Computed values

Formula & Space group & Case & Theory & Remark & Result & measured \\
\hline
HfO$_2$ & Pca2$_1$ & Si atom occupying a Hf lattice site, total magnetization (μB): 0 for q = 0, 1 for q = -1, metastable minimum for q = 0 & HISS & this method missed its lab check & ε(0/-) − E$_v$ 5.58 eV; E$_c$ − ε(0/-) 1.39 eV & - \\
Si on Ge's site in free-standing monolayer GeS (puckered) & - & - & r2SCAN+rVV10+SOC & an unsure charge correction; such values missed their lab check & ε(0/2-) − E$_v$ 2.28 eV; E$_c$ − ε(0/2-) -0.33 eV; ε(0/-2) vs. vacuum -3.05 eV & - \\
theta-Al$_2$O$_3$ & - & Si atom occupying an Al lattice site adjacent to a Si atom occupying an Al lattice site, energetically preferred configuration in each charge state & HSE06 & the pair may not be bound; its two charges lie on unlike sites or axes; not checked against measurements & ε(2+/0) − E$_v$ 5.28 eV; pressure coefficient of ε(+2/0) − E$_V$ 4 meV/GPa; rate of change with pressure of E$_C$ − E$_T$ for the (+2/0) level 42 meV/GPa & - \\
excess Ni atom dissolved in porous OSG (SiCOH) at two methyl groups per three Si & - & averaged over the lowest-energy site in each cell & HSE06 on r2SCAN geometries & not checked against measurements; the glass is a bond-switching model & ε(2+/+) − E$_v$ 1.65 eV; ε(+/0) − E$_v$ 4.61 eV; ε(0/-) − E$_v$ 5.49 eV & - \\
ordered AlSb$_{0.5}$As$_{0.5}$ & P$\bar{4}$m2 & Ag atom occupying an Al lattice site, ordered alloy & r2SCAN+rVV10 with HSE06 band edges & spin-orbit coupling matters here, and is left out; less sure for a partly filled d or f shell; a charge may not be stable & ε(-/2-) − E$_v$ 1.09 eV; E$_c$ − ε(-/2-) 0.24 eV & - \\
Cd_B–V_N complex in free-standing monolayer h-BN & - & - & HSE06 & such values missed their lab check & ε(+/0) − E$_v$ -0.31 eV; ε(+1/0) vs. vacuum -6.88 eV; ε(0/-) − E$_v$ 4.71 eV; ε(0/-1) vs. vacuum -1.85 eV & - \\
zinc-blende GaP & F-43m & Co on Ga's site, net spin 2 μB at charge 0 and 3 μB at charge -1 & DD-r2SCAN & depends on the cell's size & ε(0/-) − E$_v$ 0.25 eV; E$_c$ − ε(0/-) 2.10 eV & GaP (F-43m): defect level below the conduction band = 0.33 eV (for Co, acceptor, one of two levels); GaP (zincblende, F-43m): defect level above the valence band = 0.41 eV (for Co, acceptor) \\
Si2CN4 & Aea2 & W on C's site & G0W0 from r2SCAN + r2SCAN relaxation energies & spin-orbit coupling matters here, and is left out; less sure for a partly filled d or f shell; the host's gap may be too narrow; not converged with the cell's size; not checked against measurements & ε(2+/+) − E$_v$ 2.36 eV; ε(+/0) − E$_v$ 2.96 eV; ε(0/-) − E$_v$ 3.65 eV; ε(-/2-) − E$_v$ 4.47 eV & - \\
selenium adatom on free-standing single-layer 1T-ZrSe$_2$ & - & - & HSE06 & one charge is never the lowest in HSE06 (negative U); such values missed their lab check & ε(0/-) − E$_v$ 1.29 eV; E$_c$ − ε(0/-) -0.08 eV; ε(-/2-) − E$_v$ 1.17 eV; E$_c$ − ε(-/2-) 0.04 eV & - \\
added Rh atom in a-Na$_2$Si$_2$O$_5$ & - & averaged over the lowest-energy site in each cell & HSE06 on r2SCAN geometries & not checked against measurements; a learned potential made the glass & ε(3+/2+) − E$_v$ 0.53 eV; ε(2+/+) − E$_v$ 2.55 eV; ε(+/-) − E$_v$ 3.84 eV & - \\
intralayer Re interstitial in free-standing monolayer 2H-WSe$_2$ & - & - & r2SCAN+rVV10+SOC & the same atoms are lower as another defect; its charges may be different centres; such values missed their lab check & ε(2+/+) − E$_v$ -0.65 eV; E$_c$ − ε(2+/+) 2.06 eV; ε(+2/+1) vs. vacuum -5.74 eV; ε(+/0) − E$_v$ 0.32 eV; E$_c$ − ε(+/0) 1.09 eV; ε(+1/0) vs. vacuum -4.77 eV & - \\
α-quartz SiO$_2$ & P3$_2$21 & Ge atom occupying a Si lattice site adjacent to a Sn atom occupying a Si lattice site, N↑ − N↓ equivalent to 0 μB at q = 0 and 1 μB at q = -1 & HISS & the same atoms are lower as another defect; this method missed its lab check & ε(0/-) − E$_v$ 7.01 eV; E$_c$ − ε(0/-) 1.96 eV & - \\